1. Zr4Te3Se in Pm: DFT (PBEsol) N(E) within ~0.4 eV of EF 0.464 states/eV per atom, modulus of rigidity (Hill average) 49.79 GPa, aggregate Young's modulus Y (VRH) 128.5 GPa, maximum zone-centre phonon frequency ω_max of the modelled cell 226.7 cm⁻¹, Poisson's ratio (Hill) 0.291, isotropic aggregate VP 4.736 km/s
2. YbRh6P4 in P3, S substituting for P (9-fold site), 1 in 12: DFT (PBEsol) N(E) within ~0.4 eV of EF 1.706 states/eV per atom
3. IrNi2Ge in P4/mmm, tetragonal, neutral V_Ge, supercell of 32 atoms: r2SCAN meta-GGA (remark: doubtful: the cells may be in different spin or electronic states, so their differences needn't come from the stated change) N(E) within ~0.4 eV of EF 0.794 states/eV per atom, total magnetic moment per cell 7.462 μ_B
4. Au5CuNi3 in Fmm2, orthorhombic: DFT (PBEsol) N(E) within ~0.4 eV of EF 1.107 states/eV per atom, ΔE_mix vs. I4/mmm Au5Cu4 and I4/mmm Au5Ni4 -4.458 meV per atom
5. RuIrCu2Al8 in P422, tetragonal, neutral V_Ir, supercell of 48 atoms: r2SCAN meta-GGA N(E) within ~0.4 eV of EF 0.381 states/eV per atom
6. Ta2WRu9 in P4/mmm, tetragonal, neutral Ta_W, supercell of 48 atoms: DFT (PBEsol) N(E) within ~0.4 eV of EF 1.048 states/eV per atom
7. ScMo2Al2In2 in Imm2, orthorhombic: HISS N(E) within ~0.4 eV of EF 0.356 states/eV per atom, modulus of rigidity (Hill average) 81.29 GPa, aggregate Young's modulus Y (VRH) 204.8 GPa, maximum zone-centre phonon frequency ω_max of the modelled cell 350.9 cm⁻¹, ΔE_mix vs. I4/mmm ScMo2Al4 and I4/mmm ScMo2In4 43.51 meV per atom, Poisson's ratio (Hill) 0.259
8. PtPd3 in P-6m2: DFT (PBEsol) N(E) within ~0.4 eV of EF 1.690 states/eV per atom
9. Nb3Mo5 in Im-3m, cubic, neutral V_Mo (next to 2 Mo and 6 Nb), supercell of 32 atoms: DFT (PBEsol) N(E) within ~0.4 eV of EF 0.655 states/eV per atom
10. MgCo in Fd-3m: TM N(E) within ~0.4 eV of EF 0.963 states/eV per atom, spin polarization near EF -51.55 %, largest local spin magnetic moment μ_spin 1.732 μ_B
11. ordered In0.75Al0.25Sb in P-1, triclinic, neutral H_i, supercell of 32 atoms: r2SCAN meta-GGA N(E) within ~0.4 eV of EF 0.504 states/eV per atom
12. Ni2B in Fm-3m, cubic, neutral V_Ni, supercell of 24 atoms: r2SCAN meta-GGA N(E) within ~0.4 eV of EF 0.345 states/eV per atom
13. ordered Ta0.25Nb0.75W in Pmmm, orthorhombic, Mo_W (next to 8 Nb), 6.25% Mo-doped: rMS-RPBEl N(E) within ~0.4 eV of EF 0.754 states/eV per atom
14. AgZn2Ga in P4/mmm, tetragonal, Co_Zn, 1 of 16 replaced: r2SCAN meta-GGA (remark: doubtful: the k-mesh, or the interpolation on it, may be too coarse) N(E) within ~0.4 eV of EF 0.256 states/eV per atom
15. CaMg2Pd9 in P4/mmm, tetragonal, neutral Ca_Pd (site 2 of 4), supercell of 24 atoms: SCAN N(E) within ~0.4 eV of EF 0.637 states/eV per atom
16. Y6Ge3Se2Te in C2/m: DFT (PBEsol) N(E) within ~0.4 eV of EF 0.270 states/eV per atom
17. Nb3AsTe3 in P63/m, hexagonal, I_Te, 1 of 18 replaced: r2SCAN+SOC N(E) within ~0.4 eV of EF 0.417 states/eV per atom
18. Co3Ni5Cu2 in P3m1, Pt substituting for Ni (site 2 of 5), 20% Pt: DFT (PBEsol) N(E) within ~0.4 eV of EF 1.061 states/eV per atom, spin polarization near EF -64.35 %, total magnetic moment per cell 8.082 μ_B, largest local spin magnetic moment μ_spin 1.833 μ_B
19. La5AgSn2 in I4/mmm, tetragonal: HSE06 hybrid DFT N(E) within ~0.4 eV of EF 0.876 states/eV per atom
20. Ti3CrCN3 in R3m, rhombohedral, Sn_Ti (site 1 of 3), 8.33% Sn-doped: WC N(E) within ~0.4 eV of EF 0.337 states/eV per atom, spin polarization near EF -4.85 %, total magnetic moment per cell 8.558 μ_B, largest local spin magnetic moment μ_spin 2.183 μ_B
21. NbMoNi2Al4 in P-4m2, tetragonal, neutral Al_Ni, supercell of 32 atoms: DFT (PBEsol) N(E) within ~0.4 eV of EF 0.791 states/eV per atom
22. HfTaV2Ge2 in P4mm: DFT-LDA N(E) within ~0.4 eV of EF 0.505 states/eV per atom
23. NbCu2 in Immm, orthorhombic: DFT (PBEsol) (remark: doubtful: it relaxed to a cell whose proportions differ from the given one's by over 8%) N(E) within ~0.4 eV of EF 0.541 states/eV per atom
24. BaRh2Si2 in P21/c, monoclinic, Co_Rh (site 2 of 2), 12.5% Co-doped: HSE06 hybrid DFT N(E) within ~0.4 eV of EF 0.239 states/eV per atom
25. Zr3AlN2 in P63/mmc, hexagonal, C_N, 1 of 12 replaced: HSE06 hybrid DFT N(E) within ~0.4 eV of EF 0.359 states/eV per atom
26. AgCu2AlS4 in I-42m, tetragonal, Ni_Al, 1 of 4 replaced: DFT (PBEsol) N(E) within ~0.4 eV of EF 0.630 states/eV per atom
27. Ca2Pd3Ag in R-3m, rhombohedral: vdW-DF3-opt2 N(E) within ~0.4 eV of EF 0.420 states/eV per atom
28. Y6C2N in C2/m: DFT-LDA N(E) within ~0.4 eV of EF 0.822 states/eV per atom
29. Y2IrIn in P4/mmm, tetragonal, neutral V_Ir, supercell of 32 atoms: HSE06 hybrid DFT N(E) within ~0.4 eV of EF 0.421 states/eV per atom
30. Ba2LaTi2O7 in I4/mmm, tetragonal, neutral C_i, supercell of 24 atoms: r2SCAN meta-GGA N(E) within ~0.4 eV of EF 0.140 states/eV per atom
31. Ba2CuAuO4 in P4/mmm, tetragonal: GAM N(E) within ~0.4 eV of EF 0.882 states/eV per atom
32. delta′-Ti2N in I41/amd, tetragonal, Nb_Ti, 2.78% Nb-doped: HSE06 hybrid DFT N(E) within ~0.4 eV of EF 0.310 states/eV per atom